First-principles data

According to r2SCAN with semicore states, an O atom (bonded to 3 Ga at 1.83 to 2.02 Å) in Ga<sub>2</sub>O<sub>3</sub> (amorphous) (pristine structure from quench run 6) (remark: such values missed their lab check; a learned potential made the glass) has a ¹⁷O QCC (C_Q) of 5.62 MHz.
According to LAK on r2SCAN geometries, an O atom (bonded to 4 In; 3.93 Å from the defect) at an O vacancy with one H 3.1 Å away (charge -1; as H on metal; the missing O was bonded to 4 In; the metals nearest to the vacant site are In at 1.7 Å, In at 1.9 Å, In at 2.2 Å, In at 3.1 Å and In at 3.7 Å) in amorphous In-Ga-Zn-O (In:Ga:Zn = 10:1:1) (remark: such values missed their lab check; a learned potential made the glass; it may ionize in a larger cell; metals trap two of the electrons, and in HSE06 such forms are almost never as stable as charge +1) has a ¹⁷O QCC (C_Q) of 1.62 MHz.
According to DFT (r2SCAN), an O atom (bonded to 1 In, 1 Ga and 1 Zn; 3.09 Å from the defect) at an O vacancy (charge +2; the missing O was bonded to 2 In and 1 Ga; nearest metals Ga at 2.4 Å, In at 2.4 Å, In at 2.4 Å, Zn at 3.0 Å and In at 3.6 Å) in amorphous In-Ga-Zn-O (In:Ga:Zn = 1:2:1) (remark: such values missed their lab check; a learned potential made the glass) has a ¹⁷O QCC (C_Q) of 5.67 MHz and an asymmetry parameter η of the electric field gradient tensor of 0.20.
According to HSE06 on r2SCAN geometries, an O atom (bonded to 1 In, 1 Ga and 1 Zn; 3.00 Å from the defect) at an O vacancy holding one H (charge +1; as H on metal; the missing O was bonded to 1 In, 1 Ga and 2 Zn; nearest metals Ga at 1.8 Å, Zn at 2.0 Å, In at 2.5 Å, Zn at 2.6 Å and Ga at 3.2 Å) in amorphous In-Ga-Zn-O (In:Ga:Zn = 1:1:4) (remark: such values missed their lab check; a learned potential made the glass; the sign means little, as η is near 1) has a ¹⁷O QCC (C_Q) of 4.82 MHz.